Relaxed structures from a DFT study of the reaction O-AlMe(OiPr)* + H2O → O-AlMe(OH)* + iPrOH (co-reactant's ligand exchange; following O-H* + AlMe2(OiPr) → O-AlMe(OiPr)* + CH4; the grafted Al is bonded to one O and one OH of the surface) on α-cristobalite SiO2(101) with 4.9 single silanols per nm²

They can include metastable forms, forms that only their symmetry keeps from distorting, and reference structures, such as a clean host or a free molecule. Many lattices were held, and may come from another functional. Learned potentials proposed many of the starting structures, and made any amorphous part.

A slab (1 Al, 4 C, 27 H, 66 O and 32 Si atoms), relaxed in r2SCAN+rVV10 with the first 40 atoms held:
130
Lattice="12.8567 0 0 -2.0524 12.6918 0 0 0 25" pbc="T T F"
H 7.08 2.814 6
H 3.353 5.987 6
H -0.375 9.16 6
H 8.755 12.333 6
H 1.73 0.184 6.474
H 10.859 3.357 6.474
H 7.132 6.53 6.474
H 3.405 9.703 6.474
O 5.86 1.102 7.332
O 2.133 4.275 7.332
O 11.262 7.448 7.332
O 7.535 10.621 7.332
Si 6.589 2.542 7.355
Si 2.862 5.715 7.355
Si -0.866 8.888 7.355
Si 8.264 12.061 7.355
Si 2.254 0.294 7.843
O 9.266 0.518 7.774
Si 11.383 3.467 7.843
O 5.539 3.691 7.774
Si 7.656 6.64 7.843
O 1.812 6.864 7.774
Si 3.929 9.813 7.843
O 10.942 10.037 7.774
O 0 2.816 7.898
O 9.129 5.989 7.898
O 5.402 9.162 7.898
O 1.675 12.335 7.898
Si 5.232 0.017 8.345
O 2.383 1.84 8.29
Si 1.505 3.19 8.345
O 11.512 5.013 8.29
Si 10.634 6.363 8.345
O 7.785 8.186 8.29
Si 6.907 9.536 8.345
O 4.058 11.358 8.29
O 7.806 2.577 8.414
O 4.078 5.75 8.414
O 0.351 8.923 8.414
O 9.48 12.096 8.414
Si 9.111 1.722 8.847
O 10.41 2.679 8.865
Si 5.379 4.892 8.854
O 6.679 5.852 8.866
Si 1.647 8.065 8.851
O 2.956 9.015 8.869
Si 10.775 11.237 8.85
O -0.772 12.186 8.869
O 5.251 0.641 9.828
O 1.565 3.825 9.829
O 10.688 7.016 9.816
O 6.882 10.158 9.844
O 8.954 1.145 10.346
O 1.425 7.477 10.34
O 10.517 10.661 10.335
O 5.207 4.318 10.357
O 0.205 2.08 11.222
O 9.225 5.33 11.185
Si 4.637 0.381 11.296
Si 0.935 3.525 11.28
Si 10.024 6.736 11.251
Si 6.311 9.929 11.336
O 1.867 11.627 11.328
O 5.519 8.514 11.371
O 3.595 1.564 11.643
O -0.127 4.692 11.631
O 9.004 7.93 11.607
Si -1.745 10.797 11.835
O 5.315 11.126 11.776
Si 9.499 1.38 11.854
Si 5.71 4.496 11.888
Si 1.934 7.64 11.865
O -0.274 10.147 11.872
O 3.411 7.002 12.026
O 10.958 0.741 12.084
O 7.193 3.896 12.107
O 9.619 2.948 12.219
Si 8.736 4.294 12.337
O 5.808 6.06 12.299
O 2.078 9.183 12.31
O -1.598 12.347 12.271
O 5.85 0.498 12.361
Si 12.514 1.055 12.358
O 2.084 3.556 12.421
O 11.185 6.712 12.379
Si 4.924 7.406 12.391
O 7.526 9.95 12.4
Si 1.211 10.562 12.375
O 8.458 0.639 12.835
Si 3.407 2.693 12.793
O 4.686 3.688 12.842
Si -0.362 5.839 12.75
O 0.916 6.829 12.832
Si 8.816 9.047 12.765
O 10.119 10.003 12.842
Si 5.118 12.367 12.798
O -0.127 1.744 13.822
O 8.953 4.991 13.799
O 1.215 11.149 13.846
O 4.939 8.003 13.92
H 9.86 4.951 14.138
H 0.772 1.677 14.179
O 3.105 2.015 14.234
O -0.722 5.14 14.179
O 8.475 8.32 14.18
H -0.372 4.252 14.324
H 8.758 7.402 14.275
H 5.813 8.125 14.313
O 4.853 11.852 14.322
H 3.696 1.313 14.579
H 4.159 10.537 14.848
H 4.097 12.354 14.766
H 3.484 9.115 14.886
O 3.42 10.002 15.278
Al 1.885 11.101 15.431
O 2.698 12.683 15.553
H 5.53 2.526 15.722
H 6.955 1.473 15.849
C 6.064 1.826 16.374
H 0.563 9.342 16.688
C 5.153 0.674 16.761
H 3.366 1.869 16.926
C 0.814 10.393 16.881
H -0.138 10.921 16.993
H 6.391 2.37 17.264
H 3.663 12.655 17.385
C 3.932 1.151 17.526
H 3.276 0.317 17.785
H 1.32 10.423 17.851
H 4.236 1.644 18.453

A slab (1 Al, 4 C, 27 H, 66 O and 32 Si atoms), relaxed in r2SCAN+rVV10 with the first 40 atoms held:
130
Lattice="12.8567 0 0 -2.0524 12.6918 0 0 0 25" pbc="T T F"
H 7.08 2.814 6
H 3.353 5.987 6
H -0.375 9.16 6
H 8.755 12.333 6
H 1.73 0.184 6.474
H 10.859 3.357 6.474
H 7.132 6.53 6.474
H 3.405 9.703 6.474
O 5.86 1.102 7.332
O 2.133 4.275 7.332
O 11.262 7.448 7.332
O 7.535 10.621 7.332
Si 6.589 2.542 7.355
Si 2.862 5.715 7.355
Si -0.866 8.888 7.355
Si 8.264 12.061 7.355
Si 2.254 0.294 7.843
O 9.266 0.518 7.774
Si 11.383 3.467 7.843
O 5.539 3.691 7.774
Si 7.656 6.64 7.843
O 1.812 6.864 7.774
Si 3.929 9.813 7.843
O 10.942 10.037 7.774
O 0 2.816 7.898
O 9.129 5.989 7.898
O 5.402 9.162 7.898
O 1.675 12.335 7.898
Si 5.232 0.017 8.345
O 2.383 1.84 8.29
Si 1.505 3.19 8.345
O 11.512 5.013 8.29
Si 10.634 6.363 8.345
O 7.785 8.186 8.29
Si 6.907 9.536 8.345
O 4.058 11.358 8.29
O 7.806 2.577 8.414
O 4.078 5.75 8.414
O 0.351 8.923 8.414
O 9.48 12.096 8.414
Si 9.11 1.722 8.846
O 10.409 2.68 8.864
Si 5.379 4.892 8.853
O 6.679 5.85 8.865
Si 1.648 8.065 8.854
O 2.955 9.017 8.868
Si 10.776 11.237 8.852
O -0.773 12.188 8.867
O 5.256 0.627 9.838
O 1.553 3.835 9.822
O 10.681 7.017 9.816
O 6.886 10.165 9.839
O 8.95 1.145 10.343
O 5.204 4.305 10.349
O 1.436 7.479 10.345
O 10.527 10.668 10.341
O 0.168 2.108 11.219
O 9.196 5.357 11.192
Si 10.006 6.758 11.25
Si 4.626 0.382 11.302
Si 0.903 3.55 11.265
O 5.488 8.531 11.345
Si 6.286 9.942 11.321
O 1.813 11.65 11.331
O 3.601 1.592 11.629
O -0.152 4.724 11.606
O 8.996 7.963 11.593
O 5.294 11.15 11.736
Si 9.471 1.395 11.856
Si 5.701 4.51 11.878
Si 1.928 7.657 11.877
O -0.301 10.168 11.939
Si 11.09 10.822 11.852
O 10.929 0.756 12.106
O 7.177 3.901 12.12
O 3.403 7.023 12.066
O 9.605 2.967 12.201
Si 8.72 4.31 12.338
O 5.808 6.078 12.253
O 2.056 9.205 12.305
O -1.621 12.379 12.27
O 5.807 0.46 12.407
Si 12.485 1.082 12.361
O 2.061 3.589 12.397
O 11.162 6.734 12.382
Si 4.928 7.425 12.39
O 7.488 9.959 12.4
Si 1.197 10.584 12.402
Si -0.382 5.859 12.74
O 8.411 0.677 12.828
Si 3.385 2.731 12.759
O 4.663 3.721 12.839
O 0.896 6.846 12.831
Si 8.788 9.07 12.76
O 10.077 10.043 12.847
Si 5.109 12.35 12.812
O -0.144 1.782 13.82
O 8.945 4.993 13.804
O 5.008 8.002 13.915
O 1.244 11.185 13.873
H 9.858 4.965 14.13
H 0.761 1.726 14.161
O 3.055 2.052 14.203
O -0.744 5.135 14.158
O 8.449 8.331 14.169
H -0.401 4.242 14.287
H 8.742 7.416 14.266
H 5.891 8.172 14.269
O 4.944 11.861 14.344
H 3.598 1.297 14.48
H 4.481 10.987 14.635
H 3.646 9.192 14.922
H 3.652 12.571 15.03
O 3.493 10.072 15.284
Al 1.981 10.949 15.423
O 2.794 12.687 15.556
H 5.627 2.543 15.676
H 7.04 1.478 15.875
C 6.141 1.864 16.363
C 5.216 0.744 16.784
H 3.424 1.933 16.779
H 0.49 9.516 16.87
C 0.832 10.556 16.935
H -0.07 11.176 16.967
H 6.451 2.435 17.241
H 5.738 0.03 17.432
C 3.945 1.231 17.435
H 3.277 0.405 17.68
H 1.338 10.653 17.902
H 4.198 1.751 18.362

A slab (1 Al, 4 C, 27 H, 66 O and 32 Si atoms), relaxed in r2SCAN+rVV10 with the first 40 atoms held:
130
Lattice="12.8567 0 0 -2.0524 12.6918 0 0 0 25" pbc="T T F"
H 7.08 2.814 6
H 3.353 5.987 6
H -0.375 9.16 6
H 8.755 12.333 6
H 1.73 0.184 6.474
H 10.859 3.357 6.474
H 7.132 6.53 6.474
H 3.405 9.703 6.474
O 5.86 1.102 7.332
O 2.133 4.275 7.332
O 11.262 7.448 7.332
O 7.535 10.621 7.332
Si 6.589 2.542 7.355
Si 2.862 5.715 7.355
Si -0.866 8.888 7.355
Si 8.264 12.061 7.355
Si 2.254 0.294 7.843
O 9.266 0.518 7.774
Si 11.383 3.467 7.843
O 5.539 3.691 7.774
Si 7.656 6.64 7.843
O 1.812 6.864 7.774
Si 3.929 9.813 7.843
O 10.942 10.037 7.774
O 0 2.816 7.898
O 9.129 5.989 7.898
O 5.402 9.162 7.898
O 1.675 12.335 7.898
Si 5.232 0.017 8.345
O 2.383 1.84 8.29
Si 1.505 3.19 8.345
O 11.512 5.013 8.29
Si 10.634 6.363 8.345
O 7.785 8.186 8.29
Si 6.907 9.536 8.345
O 4.058 11.358 8.29
O 7.806 2.577 8.414
O 4.078 5.75 8.414
O 0.351 8.923 8.414
O 9.48 12.096 8.414
Si 5.383 4.897 8.847
Si 10.771 11.234 8.845
Si 9.107 1.719 8.852
O 10.409 2.674 8.867
O 6.682 5.853 8.864
Si 1.651 8.066 8.857
O 2.955 9.021 8.865
O -0.776 12.185 8.87
O 5.234 0.642 9.838
O 1.54 3.785 9.849
O 10.683 7.011 9.819
O 6.93 10.197 9.818
O 5.221 4.328 10.348
O 10.482 10.621 10.308
O 8.919 1.144 10.352
O 1.476 7.491 10.358
O 9.3 5.273 11.202
O 5.509 8.501 11.208
Si 4.602 0.392 11.304
O 0.124 2.113 11.313
Si 0.908 3.529 11.311
Si 10.035 6.715 11.258
Si 6.297 9.912 11.268
O 1.777 11.667 11.3
O -0.111 4.739 11.645
O 8.971 7.875 11.612
O 3.605 1.605 11.691
O 5.268 11.092 11.671
O -0.316 10.1 11.839
Si 11.073 10.756 11.804
Si 9.452 1.321 11.873
Si 5.738 4.552 11.865
Si 1.966 7.698 11.891
O 10.911 0.67 12.067
O 7.206 3.925 12.103
O 3.446 7.087 12.114
O -1.625 12.311 12.211
O 9.577 2.878 12.285
O 5.852 6.115 12.256
O 2.066 9.254 12.302
O 5.804 0.432 12.397
Si 12.464 1.001 12.381
O 2.067 3.56 12.445
Si 8.758 4.266 12.358
O 11.196 6.748 12.384
Si 4.988 7.476 12.357
O 7.475 9.913 12.376
Si 1.145 10.591 12.353
Si 8.771 9.018 12.744
O 8.401 0.55 12.839
Si 3.438 2.775 12.805
O 4.692 3.787 12.818
Si -0.339 5.894 12.758
O 0.937 6.88 12.84
O 10.072 9.977 12.818
Si 5.07 12.265 12.76
O 8.978 4.981 13.81
O 5.2 8.189 13.812
O 1.083 11.226 13.799
O -0.148 1.561 13.882
H 9.883 4.938 14.155
O -0.706 5.216 14.197
H 6.106 8.16 14.154
O 8.406 8.312 14.168
O 4.774 11.628 14.247
O 3.405 2.183 14.315
H 8.727 7.411 14.298
H 4.859 10.668 14.327
H 0.498 1.054 14.423
H -0.192 4.447 14.466
H 2.637 1.664 14.681
H 4.494 1.01 14.998
H 3.396 12.411 15.078
Al 1.002 11.819 15.404
O 4.648 0.148 15.466
O 1.848 0.442 15.501
H 0.276 2.561 16.178
H 12.151 0.219 16.329
H 1.967 2.845 16.659
C 1.319 0.782 16.809
H 0.231 9.803 16.775
H 1.977 9.935 16.803
C 1.053 10.523 16.846
C 1.062 2.276 16.884
H -1.776 11.588 16.99
C -1.988 12.658 17.064
H 2.075 0.522 17.564
H 1.007 10.963 17.847
H 0.728 2.549 17.888
H 12.524 0.169 18.062

A slab (1 Al, 4 C, 27 H, 66 O and 32 Si atoms), relaxed in r2SCAN+rVV10 with the first 40 atoms held:
130
Lattice="12.8567 0 0 -2.0524 12.6918 0 0 0 25" pbc="T T F"
H 7.08 2.814 6
H 3.353 5.987 6
H -0.375 9.16 6
H 8.755 12.333 6
H 1.73 0.184 6.474
H 10.859 3.357 6.474
H 7.132 6.53 6.474
H 3.405 9.703 6.474
O 5.86 1.102 7.332
O 2.133 4.275 7.332
O 11.262 7.448 7.332
O 7.535 10.621 7.332
Si 6.589 2.542 7.355
Si 2.862 5.715 7.355
Si -0.866 8.888 7.355
Si 8.264 12.061 7.355
Si 2.254 0.294 7.843
O 9.266 0.518 7.774
Si 11.383 3.467 7.843
O 5.539 3.691 7.774
Si 7.656 6.64 7.843
O 1.812 6.864 7.774
Si 3.929 9.813 7.843
O 10.942 10.037 7.774
O 0 2.816 7.898
O 9.129 5.989 7.898
O 5.402 9.162 7.898
O 1.675 12.335 7.898
Si 5.232 0.017 8.345
O 2.383 1.84 8.29
Si 1.505 3.19 8.345
O 11.512 5.013 8.29
Si 10.634 6.363 8.345
O 7.785 8.186 8.29
Si 6.907 9.536 8.345
O 4.058 11.358 8.29
O 7.806 2.577 8.414
O 4.078 5.75 8.414
O 0.351 8.923 8.414
O 9.48 12.096 8.414
Si 9.11 1.722 8.848
O 10.409 2.679 8.864
Si 5.379 4.892 8.854
O 6.679 5.852 8.865
Si 1.647 8.065 8.851
O 2.956 9.015 8.869
Si 10.776 11.237 8.851
O -0.772 12.187 8.868
O 5.251 0.642 9.828
O 1.566 3.829 9.826
O 10.689 7.017 9.815
O 6.881 10.162 9.842
O 8.956 1.144 10.348
O 1.424 7.479 10.34
O 10.519 10.66 10.336
O 5.206 4.32 10.357
O 0.208 2.083 11.219
O 9.227 5.331 11.184
Si 4.639 0.385 11.296
Si 0.935 3.529 11.276
Si 10.026 6.738 11.251
Si 6.312 9.931 11.335
O 1.869 11.631 11.333
O 5.521 8.516 11.368
O 3.597 1.57 11.638
O -0.127 4.696 11.624
O 9.007 7.932 11.608
Si -1.743 10.799 11.836
O 5.316 11.127 11.778
Si 9.501 1.382 11.855
Si 5.709 4.5 11.887
Si 1.935 7.642 11.865
O -0.271 10.15 11.871
O 3.413 7.006 12.021
O 10.962 0.747 12.086
O 7.192 3.901 12.105
O 9.617 2.95 12.219
Si 8.736 4.297 12.336
O 5.808 6.064 12.299
O 2.079 9.186 12.31
O -1.596 12.35 12.267
O 5.855 0.505 12.358
Si 12.519 1.059 12.358
O 2.086 3.565 12.415
O 11.187 6.714 12.377
Si 4.924 7.411 12.391
O 7.531 9.954 12.395
Si 1.213 10.565 12.378
Si -0.361 5.84 12.747
O 8.461 0.637 12.836
Si 3.405 2.698 12.788
O 4.685 3.692 12.841
O 0.918 6.829 12.831
Si 8.819 9.05 12.766
O 10.123 10.005 12.843
Si 5.119 12.368 12.798
O -0.115 1.75 13.82
O 8.954 4.995 13.796
O 1.216 11.151 13.85
O 4.936 8.013 13.917
H 9.86 4.952 14.139
H 0.785 1.682 14.174
O 3.096 2.018 14.227
O -0.724 5.135 14.173
O 8.472 8.326 14.18
H -0.371 4.249 14.32
H 8.76 7.41 14.282
H 5.81 8.131 14.315
O 4.847 11.856 14.322
H 3.692 1.322 14.577
H 4.096 12.368 14.765
H 3.461 9.135 14.908
H 4.15 10.551 14.863
O 3.41 10.023 15.3
Al 1.88 11.133 15.438
O 4.752 0.022 15.541
H 5.573 2.544 15.678
H 6.977 1.471 15.855
C 6.081 1.85 16.354
C 5.143 0.721 16.745
H 0.573 9.407 16.772
H 3.376 1.954 16.851
C 0.798 10.472 16.903
H -0.168 10.985 16.962
H 6.401 2.406 17.239
H 5.68 0.012 17.394
C 3.915 1.235 17.476
H 3.238 0.418 17.735
H 1.28 10.574 17.881
H 4.211 1.739 18.4

A slab (1 Al, 4 C, 27 H, 66 O and 32 Si atoms), relaxed in r2SCAN+rVV10 with the first 40 atoms held:
130
Lattice="12.8567 0 0 -2.0524 12.6918 0 0 0 25" pbc="T T F"
H 7.08 2.814 6
H 3.353 5.987 6
H -0.375 9.16 6
H 8.755 12.333 6
H 1.73 0.184 6.474
H 10.859 3.357 6.474
H 7.132 6.53 6.474
H 3.405 9.703 6.474
O 5.86 1.102 7.332
O 2.133 4.275 7.332
O 11.262 7.448 7.332
O 7.535 10.621 7.332
Si 6.589 2.542 7.355
Si 2.862 5.715 7.355
Si -0.866 8.888 7.355
Si 8.264 12.061 7.355
Si 2.254 0.294 7.843
O 9.266 0.518 7.774
Si 11.383 3.467 7.843
O 5.539 3.691 7.774
Si 7.656 6.64 7.843
O 1.812 6.864 7.774
Si 3.929 9.813 7.843
O 10.942 10.037 7.774
O 0 2.816 7.898
O 9.129 5.989 7.898
O 5.402 9.162 7.898
O 1.675 12.335 7.898
Si 5.232 0.017 8.345
O 2.383 1.84 8.29
Si 1.505 3.19 8.345
O 11.512 5.013 8.29
Si 10.634 6.363 8.345
O 7.785 8.186 8.29
Si 6.907 9.536 8.345
O 4.058 11.358 8.29
O 7.806 2.577 8.414
O 4.078 5.75 8.414
O 0.351 8.923 8.414
O 9.48 12.096 8.414
Si 9.113 1.724 8.843
Si 10.772 11.236 8.849
O 10.409 2.682 8.864
Si 5.378 4.892 8.859
O 6.68 5.849 8.864
Si 1.647 8.066 8.853
O 2.957 9.015 8.868
O -0.773 12.184 8.868
O 1.547 3.85 9.812
O 10.679 7.022 9.814
O 6.923 10.148 9.84
O 5.254 0.609 9.853
O 8.974 1.147 10.346
O 1.425 7.49 10.347
O 10.479 10.659 10.325
O 5.202 4.329 10.366
O 0.201 2.102 11.213
O 9.188 5.362 11.184
Si 10.004 6.759 11.247
Si 4.62 0.358 11.322
Si 0.92 3.553 11.262
O 5.498 8.523 11.345
Si 6.306 9.924 11.308
O 1.8 11.63 11.324
O -0.153 4.712 11.613
O 8.992 7.962 11.599
O 5.319 11.16 11.649
O 3.627 1.578 11.675
Si 9.511 1.416 11.849
O -0.323 10.119 11.834
Si 11.079 10.803 11.821
Si 5.686 4.517 11.904
Si 1.914 7.662 11.879
O 10.963 0.784 12.131
O 7.172 3.919 12.128
O 3.394 7.037 12.052
O 9.603 2.983 12.206
O -1.607 12.356 12.232
Si 8.714 4.326 12.34
O 5.784 6.084 12.308
O 2.036 9.205 12.333
O 5.81 0.374 12.438
Si 12.535 1.077 12.364
O 2.09 3.608 12.369
O 11.159 6.727 12.378
Si 4.91 7.438 12.401
O 7.484 9.959 12.416
Si 1.14 10.568 12.373
Si -0.386 5.851 12.741
Si 5.155 12.339 12.736
O 8.445 0.673 12.813
Si 3.378 2.721 12.808
O 0.891 6.838 12.831
Si 8.791 9.067 12.766
O 10.077 10.043 12.846
O 4.667 3.71 12.862
O -0.057 1.751 13.822
O 8.953 5.015 13.801
O 1.067 11.169 13.832
O 4.95 8.075 13.91
H 0.869 1.747 14.125
H 9.866 4.976 14.127
O 2.976 2.084 14.229
O -0.759 5.143 14.163
O 8.452 8.339 14.181
H -0.366 4.279 14.338
H 8.753 7.428 14.29
H 5.831 8.182 14.292
O 5.135 11.683 14.254
H 3.542 1.378 14.68
H 5.924 11.869 14.772
H 4.047 10.822 14.935
H 3.333 9.418 14.99
H 6.673 1.541 15.235
O 3.289 10.314 15.357
Al 1.688 11.331 15.43
O 4.364 0.275 15.494
H 5.404 2.747 15.489
C 5.995 1.967 15.979
C 5.081 0.9 16.56
H 6.593 2.436 16.766
H 0.419 9.561 16.78
C 0.643 10.626 16.904
H -0.322 11.138 16.992
H 5.701 0.137 17.061
H 3.483 2.24 17.087
C 4.108 1.483 17.572
H 1.149 10.733 17.87
H 3.457 0.705 17.978
H 4.642 1.956 18.401

A slab (1 Al, 4 C, 27 H, 66 O and 32 Si atoms), relaxed in r2SCAN+rVV10 with the first 40 atoms held:
130
Lattice="12.8567 0 0 -2.0524 12.6918 0 0 0 25" pbc="T T F"
H 7.08 2.814 6
H 3.353 5.987 6
H -0.375 9.16 6
H 8.755 12.333 6
H 1.73 0.184 6.474
H 10.859 3.357 6.474
H 7.132 6.53 6.474
H 3.405 9.703 6.474
O 5.86 1.102 7.332
O 2.133 4.275 7.332
O 11.262 7.448 7.332
O 7.535 10.621 7.332
Si 6.589 2.542 7.355
Si 2.862 5.715 7.355
Si -0.866 8.888 7.355
Si 8.264 12.061 7.355
Si 2.254 0.294 7.843
O 9.266 0.518 7.774
Si 11.383 3.467 7.843
O 5.539 3.691 7.774
Si 7.656 6.64 7.843
O 1.812 6.864 7.774
Si 3.929 9.813 7.843
O 10.942 10.037 7.774
O 0 2.816 7.898
O 9.129 5.989 7.898
O 5.402 9.162 7.898
O 1.675 12.335 7.898
Si 5.232 0.017 8.345
O 2.383 1.84 8.29
Si 1.505 3.19 8.345
O 11.512 5.013 8.29
Si 10.634 6.363 8.345
O 7.785 8.186 8.29
Si 6.907 9.536 8.345
O 4.058 11.358 8.29
O 7.806 2.577 8.414
O 4.078 5.75 8.414
O 0.351 8.923 8.414
O 9.48 12.096 8.414
Si 1.645 8.064 8.844
Si 9.108 1.72 8.857
O 10.407 2.677 8.865
Si 5.378 4.891 8.852
O 6.677 5.855 8.867
O 2.959 9.01 8.871
Si 10.788 11.239 8.854
O -0.774 12.201 8.864
O 5.246 0.7 9.805
O 1.544 3.857 9.808
O 10.645 7.013 9.825
O 6.884 10.131 9.848
O 5.201 4.302 10.346
O 1.385 7.464 10.317
O 8.95 1.147 10.367
O 10.646 10.655 10.355
O 0.09 2.189 11.208
Si 0.876 3.605 11.247
O 1.849 11.677 11.222
Si 4.594 0.444 11.258
O 9.188 5.38 11.26
Si 10.004 6.779 11.283
Si 6.323 9.974 11.348
O 5.532 8.573 11.525
O 3.552 1.617 11.63
O -0.153 4.807 11.571
O 9.008 7.994 11.664
O 5.31 11.187 11.684
Si 1.931 7.662 11.822
Si 9.459 1.389 11.891
Si 5.674 4.492 11.882
O 3.398 6.977 11.929
Si -1.666 10.896 11.87
O 7.154 3.898 12.13
O -0.199 10.29 12.123
O 10.922 0.772 12.159
O 9.562 2.96 12.243
O 2.133 9.213 12.19
O -1.589 12.47 12.209
O 5.805 0.53 12.338
O 5.787 6.062 12.271
Si 12.481 1.144 12.365
O 2.031 3.634 12.371
Si 8.691 4.313 12.382
O 11.176 6.783 12.397
Si 4.883 7.386 12.395
O 7.565 10.074 12.377
Si 1.366 10.636 12.389
Si -0.363 5.908 12.741
Si 5.052 12.378 12.743
Si 3.325 2.745 12.788
O 4.622 3.727 12.834
O 0.918 6.898 12.831
Si 8.856 9.173 12.764
O 10.151 10.124 12.842
O 8.405 0.629 12.87
O -0.107 1.823 13.821
O 1.739 11.258 13.798
O 8.892 4.975 13.858
O 4.859 7.898 13.959
H 0.813 1.786 14.137
O 2.951 2.111 14.212
H 9.799 4.955 14.197
O -0.701 5.17 14.153
O 8.532 8.575 14.245
O 4.657 11.719 14.21
H -0.329 4.29 14.292
H 8.688 7.64 14.411
H 4.378 7.336 14.575
H 5.337 11.028 14.632
H 3.625 1.522 14.7
H 5.685 9.15 14.826
H 6.98 1.962 14.918
H 7.048 9.83 15.011
Al 2.912 11.668 15.01
H 5.682 3.139 15.164
O 6.105 9.954 15.201
O 4.689 0.656 15.406
C 6.326 2.414 15.669
H 3.238 9.365 16.072
C 5.483 1.361 16.368
H 6.954 2.948 16.388
C 3.122 10.386 16.457
H 6.156 0.639 16.861
H 3.882 2.674 16.949
H 2.23 10.373 17.093
H 3.982 10.577 17.107
C 4.568 1.963 17.419
H 3.976 1.184 17.906
H 5.146 2.491 18.183

A slab (1 Al, 1 C, 19 H, 65 O and 32 Si atoms), relaxed in r2SCAN+rVV10 with the first 40 atoms held:
118
Lattice="12.8567 0 0 -2.0524 12.6918 0 0 0 25" pbc="T T F"
H 7.08 2.814 6
H 3.353 5.987 6
H -0.375 9.16 6
H 8.755 12.333 6
H 1.73 0.184 6.474
H 10.859 3.357 6.474
H 7.132 6.53 6.474
H 3.405 9.703 6.474
O 5.86 1.102 7.332
O 2.133 4.275 7.332
O 11.262 7.448 7.332
O 7.535 10.621 7.332
Si 6.589 2.542 7.355
Si 2.862 5.715 7.355
Si -0.866 8.888 7.355
Si 8.264 12.061 7.355
Si 2.254 0.294 7.843
O 9.266 0.518 7.774
Si 11.383 3.467 7.843
O 5.539 3.691 7.774
Si 7.656 6.64 7.843
O 1.812 6.864 7.774
Si 3.929 9.813 7.843
O 10.942 10.037 7.774
O 0 2.816 7.898
O 9.129 5.989 7.898
O 5.402 9.162 7.898
O 1.675 12.335 7.898
Si 5.232 0.017 8.345
O 2.383 1.84 8.29
Si 1.505 3.19 8.345
O 11.512 5.013 8.29
Si 10.634 6.363 8.345
O 7.785 8.186 8.29
Si 6.907 9.536 8.345
O 4.058 11.358 8.29
O 7.806 2.577 8.414
O 4.078 5.75 8.414
O 0.351 8.923 8.414
O 9.48 12.096 8.414
Si 9.106 1.719 8.857
O 10.408 2.675 8.868
Si 5.378 4.895 8.856
O 6.682 5.849 8.864
Si 1.65 8.063 8.851
O 2.954 9.02 8.866
Si 10.782 11.237 8.857
O -0.776 12.197 8.864
O 5.218 0.673 9.819
O 1.519 3.836 9.82
O 10.651 7.006 9.824
O 6.94 10.191 9.818
O 1.453 7.456 10.333
O 8.921 1.15 10.365
O 5.192 4.351 10.367
O 10.604 10.654 10.355
O 0.043 2.192 11.243
O 9.185 5.348 11.24
O 5.45 8.525 11.195
Si 6.253 9.929 11.243
Si 4.518 0.463 11.258
Si 0.834 3.609 11.258
Si 9.969 6.768 11.26
O 1.676 11.746 11.255
O 3.554 1.7 11.615
O -0.189 4.825 11.566
O 8.946 7.978 11.582
O 5.222 11.136 11.57
Si 9.386 1.368 11.905
Si 5.64 4.574 11.91
Si 1.911 7.714 11.866
Si 11.067 10.876 11.896
O 3.387 7.111 12.138
O 10.854 0.778 12.191
O 7.11 3.964 12.176
O 2.041 9.286 12.17
O -0.326 10.273 12.185
O -1.692 12.448 12.246
O 5.729 0.471 12.35
O 9.461 2.929 12.293
O 5.77 6.143 12.295
Si 12.415 1.146 12.393
O 1.979 3.653 12.394
Si 8.66 4.328 12.394
O 11.12 6.798 12.397
Si 4.925 7.515 12.36
O 7.392 9.958 12.39
Si 1.23 10.672 12.409
Si -0.407 5.934 12.731
Si 8.724 9.096 12.737
Si 4.982 12.296 12.656
O 8.324 0.546 12.839
Si 3.304 2.805 12.791
O 0.858 6.939 12.822
O 9.987 10.098 12.827
O 4.578 3.81 12.852
O -0.17 1.821 13.85
O 8.915 5.027 13.846
O 5.153 8.287 13.79
O 1.607 11.269 13.831
O -0.752 5.196 14.142
O 8.364 8.367 14.15
O 4.558 11.487 14.078
H 0.749 1.786 14.164
O 2.948 2.129 14.204
H 9.83 4.992 14.165
H 6.046 8.201 14.158
H 4.908 10.578 14.153
H -0.344 4.338 14.31
H 8.724 7.484 14.299
H 3.627 1.56 14.67
Al 2.822 11.603 15.014
O 4.755 0.614 15.352
H 3.358 9.313 16.023
H 5.19 1.015 16.106
C 3.12 10.305 16.426
H 2.228 10.179 17.048
H 3.939 10.581 17.1
